PBEsol on r2SCAN+rVV10 geometries predicts that Al on the Hf sublattice paired with a missing O atom at the 180° ferroelectric domain wall on (010) in polar orthorhombic (Pca2₁) HfO₂ (no sign change of the tetragonal X2⁻ mode, polar layers in register, net charge +1, defect at fractional positions (0, 0, 0) and (0.25, -0.25, -0.25) of the nonpolar parent, O site with CN = 3, wall area 53 Å² per defect, wall migration by the shift-inside path (O stays in its cation tetrahedron)) (remark: not checked against measurements; uncorrected for its images' field, which can attract the wall) has a barrier for the wall to step through the defect (easier direction) of 0.064 eV, a barrier for the wall to step through the defect (harder direction) of 0.116 eV, a highest overall climb for the wall to pass the defect (easier direction) of 0.525 eV and a highest overall climb for the wall to pass the defect (harder direction) of 0.561 eV. LDA on r2SCAN+rVV10 geometries predicts that Sc substituting for Al at the 180° domain wall on (101̄0) in wurtzite AlN (zigzag polarity inversion boundary (IDB*), +2% biaxial strain normal to [0001], defect charge 0 e, one defect for every 93 Å² of boundary, boundary forced to advance as a plane) (remark: not checked against measurements) has a barrier for the wall to step through the defect (easier direction) of 2.244 eV, a barrier for the wall to step through the defect (harder direction) of 2.405 eV, a highest overall climb for the wall to pass the defect (easier direction) of 2.510 eV, a highest overall climb for the wall to pass the defect (harder direction) of 2.522 eV and a barrier for the same area of wall without the defect of 2.367 eV.